DFT results

Calculations on SrSc2Pt9 [R-3m] with DFT-r2SCAN yield a smallest platinum–platinum separation d_min of 2.60 Å, a first-neighbor distance r(Sc–Pt) of 3.04 Å and a first-neighbor distance r(Sr–Pt) of 3.09 Å.
Calculations on Y3Rh2Ir [P-3m1] with DFT-r2SCAN yield a first-neighbor distance r(Y–Ir) of 2.95 Å and a first-neighbor distance r(Y–Rh) of 2.95 Å.
Calculations on CaLaIrZn [Amm2] with DFT-r2SCAN yield a first-neighbor distance r(Ir–Zn) of 2.60 Å, a first-neighbor distance r(La–Ir) of 3.02 Å and a first-neighbor distance r(Ca–Zn) of 3.07 Å.
Calculations on La6PdGe2 [P-62m] with DFT-r2SCAN yield a first-neighbor distance r(La–Pd) of 3.04 Å and a first-neighbor distance r(La–Ge) of 3.16 Å.